{"compound": "SnNbSi6C4Ge4", "space_group": "Amm2, no. 38", "method": "OFR2", "density of states within about 0.4 eV of the Fermi level [states/eV per atom]": 0.354}
{"compound": "Al7Cu2Pt5", "space_group": "Cmmm, no. 65", "system": "-2.4% biaxial strain in the (001) plane, other dimensions held", "method": "DFT-r2SCAN", "density of states within about 0.4 eV of the Fermi level [states/eV per atom]": 0.214, "mean in-plane stress, positive in tension [GPa]": -10.98}
{"compound": "La2SbSe", "space_group": "Fd-3m", "system": "-1.2% biaxial strain in the (001) plane", "method": "DFT-r2SCAN", "density of states within about 0.4 eV of the Fermi level [states/eV per atom]": 0.431, "energy relative to the unstrained cell [meV/atom]": 4.830, "mean in-plane stress, positive in tension [GPa]": -2.092}
{"compound": "Cu3Ba2P3", "space_group": "Immm, no. 71", "method": "DFT-r2SCAN", "density of states within about 0.4 eV of the Fermi level [states/eV per atom]": 0.272}